Cu3Au-type Pt$_{3}$Zn
functional: PET-OMAD-S (machine-learned potential)
shear modulus (Hill average): 69.88 GPa
Young's modulus (Hill average): 189.0 GPa
elastic constant C11: 275.9 GPa
elastic constant C12: 182.7 GPa
elastic constant C44: 91.71 GPa
highest zone-centre vibration of the computed cell: 215.9 cm⁻¹